DFT results

LiAgBiAsO6 (space group R3); WC (remark: doubtful: it includes the strain energy of another functional's geometry); mixing enthalpy with respect to C2 Ag2BiAsO6 and C2 Li2BiAsO6 4.175 meV per atom